initially bare amorphous InGaZnO4 surface modified by 7.7 added HCl per nm², recoil ejection of ZnCl from the surface, outward-normal kick to the whole ZnCl group incl. shared ligands, 1 Zn-O, 2 Zn-Cl and 1 Cl-Zn bonds to the surface, Zn 0.91 Å below the highest atom, 1.16 nm² cell, 0 K
functional: r²SCAN molecular dynamics
remark: not checked against measurements; may be off, as the trajectory didn't conserve energy well; a learned potential made the glass
outward E_kin of ZnCl2 after escape (estimate for 5.208 eV recoil): 0.09 eV